Simulation summary

Formula; Symmetry; Functional; Result
LiTlNpCl6; P-31c, no. 163; r2SCAN+rVV10; electron effective mass 26.00 electron masses
C14H16N2OPd; P-1; r2SCAN+rVV10; "nearest neighbours (H–C) 1.08 Å; nearest neighbours (C–O) 1.24 Å; nearest neighbours (N–C) 1.33 Å; nearest neighbours (Pd–C) 2.03 Å"
Tl2ScIO8; Cmmm, no. 65; DFT (r2SCAN); distance to the next valence band 0.24 eV
ScNiRh; Imma, no. 74; DFT (r2SCAN); "reflectance (450 nm) 63 %; reflectance (550 nm) 66 %; reflectance (633 nm) 64 %; reflectance (650 nm) 64 %"